Simulation summary

Compound; Symmetry; Functional; Distance between nearest copper atoms [Å]; dNN(Ni–Rh) [Å]
Cu3NiRh; Cc, #9; r²SCAN; 2.49; 2.51